Calculated properties

SevenNet-l3i5 (machine-learned potential) run on Co₂Rh₃Ru (space group C2/m), -1.2% biaxial strain in the (001) plane finished: atomic volume = 13 Å^3/atom
DFT (PBEsol) run on BeMgO₂ (space group P3m1), +1.5% uniaxial strain along [1-100], other dimensions held finished: mean distance to the closest neighbouring atom = 1.720 Å, shortest Be–neighbor distance in the first coordination shell = 1.591 Å, distance from Be to its farthest first-shell neighbor = 1.591 Å